Computed values

| compound | symmetry | system | method | remark | surface formation energy [J/m2] |
|---|---|---|---|---|---|
| tetragonal Hf2MgSrO6(100) slab | P42/nmc | - | r2SCAN | - | 1.36 |
| triclinic TlBa6Sr6O26(1-12) slab | P-1 | - | r2SCAN | may be polar | 0.52 |
| monoclinic Sn5In2Zn5N12(100) slab | Cm | - | r2SCAN+rVV10 | - | 1.67 |
| monoclinic FeSi(31-2) slab | C2/m | - | r2SCAN | - | 1.91 |
| LiScRh4Ga2 | R-3m | (11-23) surface | r2SCAN | - | 1.94 |
| MgHfAs2 | P3m1 | (0001) surface | r2SCAN | - | 0.90 |
| cubic Co4ZrMg(211) slab | F-43m | - | r2SCAN | - | 2.20 |
| rhombohedral TiAlBiSrO6(02-21) slab | R3 | - | r2SCAN | - | 1.11 |
| monoclinic Al3GaCa2O8(001) slab | Pm | - | r2SCAN | - | 1.21 |
| monoclinic Nb2Ti2NaN5(30-1) slab | C2/m | - | r2SCAN | - | 1.11 |
| rhombohedral AlTc7Nb6(11-20) slab | R-3 | - | r2SCAN | - | 2.91 |
| tetragonal CoReVTi3O(112) slab | I41md | - | r2SCAN | - | 2.75 |
| cubic Os2TaZr(110) slab | Fm-3m | - | r2SCAN+rVV10 | - | 2.24 |
| tetragonal IrGe2(112) slab | I41/acd | - | r2SCAN | - | 1.09 |
| Te4S5 | C2 | (111) surface | r2SCAN+rVV10 | - | 0.31 |
| triclinic TcSn3AlHg4Ag7Te8Se8(11-1) slab | P1 | - | r2SCAN+rVV10 | - | 0.38 |